Simulation summary

Sn5SSe4 (space group C2/m) was studied in DFT (r2SCAN), where its average Sn-site bond length (6 nearest neighbors) equals 2.989 Å.

Within hybrid DFT (HSE06), K2Li2SnSe4 (space group C2/m) is found to have an average Sn-site bond length (6 nearest neighbors) of 2.759 Å.

Within DFT (PBEsol), Y2Co2RhSn (space group C2/m) is found to have an average Sn-site bond length (6 nearest neighbors) of 2.578 Å.